Simulation summary

| Crystal | System | Method | Remark | Result |
|---|---|---|---|---|
| stepped Ru(10-15) with one Ru atom at a depth of 0.8 Å replaced by P | - | r²SCAN+rVV10 on rescaled rev-vdW-DF2 geometries | the same calculation in rev-vdW-DF2 missed its lab check on pure metals | reaction energy of P-for-Ru substitution by PH3 gas, with 3/2 H2(g) and solid Ru as by-products -1.49 eV; E_segr from a like site at 3.9 Å depth to this site (negative if exothermic) -1.85 eV |
| one Sn atom replacing one Si atom 4.5 Å under the Si-terminated (011) face of IrSi | axes b < a < c | rev-vdW-DF2 | this method missed its lab check on pure metals; a whole plane shifted sideways, so it may depend on the slab's size | energy to substitute tin for silicon, with solid α-tin and solid silicon as reservoirs 1.47 eV |
| As in place of one Ru atom 2.2 Å below the Ru/Si-terminated CsCl-type RuSi(110) surface | - | r²SCAN+rVV10 on rescaled rev-vdW-DF2 geometries | the same calculation in rev-vdW-DF2 missed its lab check on pure metals; metastable, as a structure with a displaced host atom lies lower | reaction energy of As-for-Ru substitution by AsH3 gas, with 3/2 H2(g) and solid Ru as by-products 3.57 eV; E_segr from a like site at 4.2 Å depth to this site (negative if exothermic) -0.86 eV |
| S_Ni defect 3.8 Å beneath the Si-terminated (111) surface of NiSi2 | S relaxes off the site | RPBE on rescaled rev-vdW-DF2 geometries | the same calculation in rev-vdW-DF2 missed its lab check on pure metals | reaction energy for replacing one Ni with S, consuming H2S(g) and forming H2(g) and ferromagnetic Ni(s) 4.17 eV |
| stepped Mo(321) with one Mo atom at a depth of 2.3 Å replaced by W | - | rev-vdW-DF2 | this method missed its lab check on pure metals | E_sub (W replacing Mo, solid W and Mo as references) 0.00 eV; E_segr from a like site at 4.0 Å depth to this site (negative if exothermic) -0.01 eV |
| Mn in place of one Cu atom 2.1 Å below the Cu(111) surface | - | RPBE on rescaled rev-vdW-DF2 geometries | the same calculation in rev-vdW-DF2 missed its lab check on pure metals | formation energy of substitutional Mn with respect to an isolated Mn atom and elemental solid Cu -2.94 eV; E_segr from a like site at 4.1 Å depth to this site (negative if exothermic) 0.02 eV |
| Ti in place of one Si atom in the top plane of the Ni/Si-terminated NiSi(010) surface | axes b < a < c | RPBE on rescaled rev-vdW-DF2 geometries | the same calculation in rev-vdW-DF2 missed its lab check on pure metals | E_sub (Ti replacing Si, solid Ti and Si as references) 0.18 eV; E_segr from a like site at 5.0 Å depth to this site (negative if exothermic) -0.55 eV |
| Ru in place of one Rh atom 1.8 Å below the Rh(100) surface | - | BEEF-vdW on rescaled rev-vdW-DF2 geometries | the same calculation in rev-vdW-DF2 missed its lab check on pure metals | E_sub (Ru replacing Rh, solid Ru and Rh as references) -0.05 eV; E_segr from a like site at 3.7 Å depth to this site (negative if exothermic) -0.12 eV |
| Sn_Ni in NiAl(110) (Al/Ni-terminated, site depth 0.2 Å) | Sn relaxes off the site | RPBE on rescaled rev-vdW-DF2 geometries | the same calculation in rev-vdW-DF2 missed its lab check on pure metals | substitution energy (Sn taken from solid α-Sn, Ni returned to ferromagnetic solid Ni) 0.34 eV; E_segr from a like site at 4.2 Å depth to this site (negative if exothermic) -3.23 eV |
| Pd in place of one Si atom 0.6 Å below the Si-terminated C54-TiSi2(111) surface | axes a < b < c | r²SCAN+rVV10 on rescaled rev-vdW-DF2 geometries | the same calculation in rev-vdW-DF2 missed its lab check on pure metals; the clean surface is partly reconstructed; metastable, as a structure with a displaced host atom lies lower | E_sub (Pd replacing Si, solid Pd and Si as references) 0.57 eV; E_segr from a like site at 4.4 Å depth to this site (negative if exothermic) -0.17 eV |
| stepped Ir(211) with one Ir atom at a depth of 4.6 Å replaced by Sn | - | RPBE on rescaled rev-vdW-DF2 geometries | the same calculation in rev-vdW-DF2 missed its lab check on pure metals | energy to substitute tin for iridium, with solid α-tin and solid iridium as reservoirs 0.89 eV |
| O_Ti defect 1.3 Å beneath the Al-terminated (110) surface of Al3Ti | O relaxes off the site | rev-vdW-DF2 | this method missed its lab check on pure metals; metastable, as the impurity lies lower away from the site | O_Ti defect formation energy with chemical potentials from gas-phase H2O minus H2 for O and the elemental solid for Ti 0.60 eV; E_segr from a like site at 4.0 Å depth to this site (negative if exothermic) -0.56 eV |
| Ni-terminated δ-Ni2Si(100) with Cl substituted for one Ni atom 3.8 Å below the surface | axes b < a < c, Cl relaxes off the site | BEEF-vdW on rescaled rev-vdW-DF2 geometries | the same calculation in rev-vdW-DF2 missed its lab check on pure metals; the clean slab may be magnetic | substitution energy with Cl referenced to HCl(g) − ½ H2(g) and Ni to ferromagnetic bulk Ni 4.51 eV |
| P_Zr defect 4.6 Å beneath the Si-terminated (021) surface of ZrSi2 | axes c < a < b, P relaxes off the site | BEEF-vdW on rescaled rev-vdW-DF2 geometries | the same calculation in rev-vdW-DF2 missed its lab check on pure metals; metastable, as a structure with a displaced host atom lies lower | reaction energy of P-for-Zr substitution by PH3 gas, with 3/2 H2(g) and solid Zr as by-products 3.96 eV |
| one F atom replacing one Si atom 6.1 Å under the Si-terminated (111) face of CoSi2 | - | rev-vdW-DF2 | this method missed its lab check on pure metals; the thin clean slab is slightly more stable with its upper planes slid | substitution energy of F for Si (F referenced to gas-phase HF minus ½ H2, Si to solid Si) 2.76 eV |
| substitutional Ga at a site 1.5 Å below the W(100) surface | - | r²SCAN+rVV10 on rescaled rev-vdW-DF2 geometries | the same calculation in rev-vdW-DF2 missed its lab check on pure metals | reaction energy of Ga-for-W substitution by GaH3 gas, with 3/2 H2(g) and solid W as by-products -0.65 eV; E_segr from a like site at 4.6 Å depth to this site (negative if exothermic) -0.16 eV |
| substitutional I at a site 4.7 Å below the Al(111) surface | - | BEEF-vdW on rescaled rev-vdW-DF2 geometries | the same calculation in rev-vdW-DF2 missed its lab check on pure metals | substitution energy of I for Al (I referenced to gas-phase HI minus ½ H2, Al to solid Al) 2.74 eV |
| Pt_Ta defect 3.3 Å beneath the Si-terminated (10-12) surface of TaSi2 | - | rev-vdW-DF2 | this method missed its lab check on pure metals | E_sub (Pt replacing Ta, solid Pt and Ta as references) 1.18 eV; E_segr from a like site at 4.2 Å depth to this site (negative if exothermic) -0.45 eV |
| Mo_Ru defect 4.3 Å beneath the Al-terminated (100) surface of RuAl | - | RPBE on rescaled rev-vdW-DF2 geometries | the same calculation in rev-vdW-DF2 missed its lab check on pure metals | E_sub (Mo replacing Ru, solid Mo and Ru as references) 1.04 eV |
| Ir substituting for Ru in amorphous Ru70Ta30 | mean over sites | RPBE on r²SCAN geometries | not checked against measurements; a learned potential made the glass | substitutional energy with respect to bulk iridium and bulk ruthenium -0.41 eV |
| Co/Si-terminated CoSi(100) with one Co atom 0.1 Å below the surface replaced by As | - | r²SCAN+rVV10 on rescaled rev-vdW-DF2 geometries | the same calculation in rev-vdW-DF2 missed its lab check on pure metals; the slab may have a lower magnetic state; the clean slab may be magnetic; metastable, as the impurity lies lower away from the site | E_f(As_Co) vs. AsH3(g) − 3/2 H2(g) and FM solid Co -0.38 eV |
| Ga in place of one Si atom in the top plane of the Si-terminated NbSi2(10-12) surface | - | rev-vdW-DF2 | this method missed its lab check on pure metals | reaction energy of Ga-for-Si substitution by GaH3 gas, with 3/2 H2(g) and solid Si as by-products -1.17 eV; E_segr from a like site at 4.1 Å depth to this site (negative if exothermic) -0.21 eV |
| Ru_Mo defect 1.5 Å beneath the Si-terminated (110) surface of Mo3Si | - | rev-vdW-DF2 | this method missed its lab check on pure metals | E_sub (Ru replacing Mo, solid Ru and Mo as references) 0.32 eV; E_segr from a like site at 4.1 Å depth to this site (negative if exothermic) -0.16 eV |
| Rh substituting for W in amorphous WN | mean over sites | RPBE on r²SCAN geometries | not checked against measurements; a learned potential made the glass | substitutional energy with respect to bulk rhodium and bulk tungsten 0.76 eV |